Simulation summary

1. tetragonal SrTiO3 (I4/mcm), Mg on Ti's site next to a vacancy of O, charge +1, spin 1/2, on the O site with 4 Sr and 2 Ti at a mean 2.49 Å, about C1 symmetry, nucleus: O with 2 Ti at 1.87 to 2.07 Å and 3 Sr at 2.60 to 3.04 Å, 2.69 Å from the atom with the most spin: r²SCAN on HSE06 geometries (remark: this charge is never the stable one; some of the distortion may be the host's own; in a test radical the isotropic part was over 25% off the all-electron value) Fermi contact hyperfine coupling a_iso of ¹⁷O -2.73 MHz, ¹⁷O anisotropic hfi parameter (A∥ − a)/2 -4.30 MHz
2. monoclinic zirconium dioxide, scandium–yttrium complex (Sc_Zr–Y_Zr), charge -1, spin 1/2, about C1 symmetry, nucleus: O with 3 Zr at 2.06 to 2.18 Å, 2.68 Å from the atom with the most spin: DD-PBE0 on HSE06 geometries (remark: this charge is never the stable one) Fermi contact hyperfine coupling a_iso of ¹⁷O -9.28 MHz, ¹⁷O anisotropic hfi parameter (A∥ − a)/2 -10.3 MHz, ¹⁷O CQ 0.89 MHz, local spin population from Voronoi analysis 0.060 electrons
3. θ-aluminum oxide (#12), silicon–vacancy complex (Si_Al–V_O), charge 0, spin 1/2, on the Al site with 4 O at a mean 1.77 Å and the O site with 3 Al at a mean 1.79 Å, about C1 symmetry, nucleus: O with 4 Al at 1.79 to 2.01 Å, 2.01 Å from the atom with the most spin: r²SCAN on HSE06 geometries (remark: in a test radical the isotropic part was over 25% off the all-electron value) Fermi contact hyperfine coupling a_iso of ¹⁷O -53.4 MHz, ¹⁷O anisotropic hfi parameter (A∥ − a)/2 -5.47 MHz
4. cubic yttria (#206), aluminum substitutional on yttrium, charge -1, spin 1/2, on the Y site with 6 O at a mean 2.28 Å, about C1 symmetry, nucleus: O with 4 Y at 2.22 to 2.31 Å, 4.2 Å from the atom with the most spin: DD-PBE0 on HSE06 geometries Fermi contact hyperfine coupling a_iso of ¹⁷O -18.3 MHz, ¹⁷O anisotropic hfi parameter (A∥ − a)/2 -3.64 MHz, ¹⁷O CQ -0.97 MHz, local spin population from Voronoi analysis 0.069 electrons
5. monoclinic HfO2 (P21/c), Ta on Hf's site next to interstitial H, charge -1, spin 1/2, about C1 symmetry, nucleus: O with 2 Hf at 2.01 to 2.09 Å, 1 Ta at 2.09 Å and 1 H at 2.14 Å, 2.09 Å from the atom with the most spin: DD-PBE0 on HSE06 geometries Fermi contact hyperfine coupling a_iso of ¹⁷O 2.56 MHz, ¹⁷O anisotropic hfi parameter (A∥ − a)/2 -4.11 MHz, ¹⁷O CQ -2.00 MHz, local spin population from Voronoi analysis 0.040 electrons
6. monoclinic gallium(III) oxide, aluminum–calcium complex (Al_Ga–Ca_Ga), charge +1, spin 1, on the Ga site with 6 O at a mean 2.00 Å and the Ga site with 6 O at a mean 2.00 Å, about C1 symmetry, nucleus: O with 2 Ga at 1.87 to 1.88 Å and 1 Al at 1.90 Å, 5.41 Å from the atom with the most spin: HSE Fermi contact hyperfine coupling a_iso of ¹⁷O -8.36 MHz, ¹⁷O anisotropic hfi parameter (A∥ − a)/2 -7.07 MHz, ¹⁷O CQ 5.76 MHz, quadrupole asymmetry parameter 0.11, local spin population from Voronoi analysis 0.080 electrons, site-projected net spin of s character (PAW sphere) 0.003 electrons
7. zircon-type hafnium silicate, boron–hydrogen complex (B_Si–H_i), charge +1, spin 1/2, about C1 symmetry, nucleus: O with 1 B at 1.42 Å and 2 Hf at 2.15 to 2.22 Å, 2.49 Å from the atom with the most spin: r²SCAN on HSE06 geometries (remark: in a test radical the isotropic part was over 25% off the all-electron value) Fermi contact hyperfine coupling a_iso of ¹⁷O -7.25 MHz, ¹⁷O anisotropic hfi parameter (A∥ − a)/2 -10.4 MHz
8. HZO (#7), nitrogen–tantalum complex (N_O–Ta_Hf), polar orthorhombic phase, Hf and Zr in alternate (001) planes, charge +1, spin 1/2, on the O site with 2 Hf and 1 Zr at a mean 2.11 Å, about C1 symmetry, nucleus: O with 1 Ta at 2.07 Å, 1 Hf at 2.08 Å and 1 Zr at 2.20 Å, 2.64 Å from the atom with the most spin: HSE (remark: this charge is never the stable one) Fermi contact hyperfine coupling a_iso of ¹⁷O -8.04 MHz, ¹⁷O anisotropic hfi parameter (A∥ − a)/2 -6.39 MHz, ¹⁷O CQ 1.92 MHz, quadrupole asymmetry parameter 0.89, local spin population from Voronoi analysis 0.035 electrons, site-projected net spin of s character (PAW sphere) 0.001 electrons
9. rutile TiO2 (P42/mnm), Al on Ti's site next to Ga on Ti's site, charge -1, spin 1/2, about C1 symmetry, nucleus: O with 3 Ti at 1.94 to 1.98 Å, 2.73 Å from the atom with the most spin, mean of 2 alike: HSE (remark: this charge is never the stable one) Fermi contact hyperfine coupling a_iso of ¹⁷O -2.94 MHz, ¹⁷O anisotropic hfi parameter (A∥ − a)/2 -3.30 MHz, ¹⁷O CQ 1.89 MHz, quadrupole asymmetry parameter 0.66, local spin population from Voronoi analysis 0.017 electrons, integrated p spin density inside the atomic PAW sphere 0.015 electrons
10. c-indium(III) oxide, magnesium–nitrogen complex (Mg_In–N_O), charge +2, spin 1, on the In site with 6 O at a mean 2.19 Å, about C1 symmetry, nucleus: O with 1 N at 1.26 Å and 1 Mg at 2.16 Å, 1.26 Å from the atom with the most spin: r²SCAN on HSE06 geometries (remark: in a test radical the isotropic part was over 25% off the all-electron value) Fermi contact hyperfine coupling a_iso of ¹⁷O -38.3 MHz, ¹⁷O anisotropic hfi parameter (A∥ − a)/2 25.4 MHz
11. rutile germania, zinc substitutional on germanium, charge +1, spin 3/2, about C2h symmetry, nucleus: O with 2 Ge at 1.86 Å and 1 Zn at 1.95 Å, 2.84 Å from the atom with the most spin, mean of 2 alike: DD-PBE0 on HSE06 geometries Fermi contact hyperfine coupling a_iso of ¹⁷O -12.9 MHz, ¹⁷O anisotropic hfi parameter (A∥ − a)/2 -7.67 MHz, ¹⁷O CQ 8.51 MHz, local spin population from Voronoi analysis 0.150 electrons
12. zircon (ZrSiO4), vacancy–vacancy complex (V_O–V_O), charge +1, spin 1/2, about C2v symmetry, nucleus: O with 1 Si at 1.65 Å and 2 Zr at 2.12 to 2.25 Å, 3.85 Å from the atom with the most spin, mean of 2 alike: PBEsol on HSE06 geometries Fermi contact hyperfine coupling a_iso of ¹⁷O 0.49 MHz, ¹⁷O anisotropic hfi parameter (A∥ − a)/2 -1.29 MHz, local spin population from Voronoi analysis 0.032 electrons